Computed values

PBEsol on r²SCAN geometries run on GaAs in F-43m, 1/6[11-2](111) slip, glide set, 2% biaxial tensile strain in the slip plane (remark: not checked against measurements) finished: unstable stacking fault energy γ_usf with relaxation only normal to the slip plane = 1188 mJ/m², generalized stacking fault energy (GSFE) at the end of the slip path, relaxed only normal to the fault plane = 59.6 mJ/m²
r²SCAN+rVV10 run on polar orthorhombic (Pca21) ZrO2 with Ba on 3.12% of the cation sites and compensating vacancies on 1.56% of the O sites, in-plane cell vectors of the polar phase's (111) plane scaled by 0% biaxial strain, own orientation of lowest energy, one special quasi-random Zr31BaO63 cell finished: Bader charge of Ba (average) = 1.53 e, Bader charge of Zr (average) = 2.68 e, Bader charge of O (average) = -1.34 e
DFT-HSE06 run on Si, Sc_Si, charge 0, spin 1/2, about Cs symmetry, nucleus: Sc with 4 Si at 2.61 to 2.67 Å, part of the defect, 2.67 Å from the atom with the most spin (remark: not checked against measurements; sensitive to the k-mesh) finished: nuclear quadrupole coupling constant of ⁴⁵Sc = 2.35 MHz, EFG asymmetry parameter η = 0.69
LAK on r²SCAN geometries run on a-In-Zn-O (cation ratio In:Zn = 1:1), Zn atom (with a share of the trapped electrons; neighbours O at 1.97, 2.03 and 2.11 Å; nearest metal In at 2.73 Å; 2.41 Å from the defect) at interstitial H (charge -1; as a hydroxyl; nearest metals Zn at 2.4 Å, Zn at 2.5 Å, In at 2.5 Å, In at 2.6 Å and In at 2.7 Å) (remark: such values missed their lab check; a learned potential made the glass; it may ionize in a larger cell; metals trap two of the electrons, and in HSE06 such forms are almost never as stable as charge +1; includes a lasting rearrangement of the glass) finished: ⁶⁷Zn quadrupole coupling constant (C_Q) = 11.1 MHz, EFG asymmetry parameter η = 0.67